DFT results

Crystal  Space group  Functional  ΔH<sub>mix</sub> relative to SnGe (R3m) and SnSi (R3m) [meV/atom]
ordered Sn<sub>0.5</sub>Si<sub>0.3</sub>Ge<sub>0.2</sub>  R3m, no. 160  GFN1-xTB (tight binding)  -21.51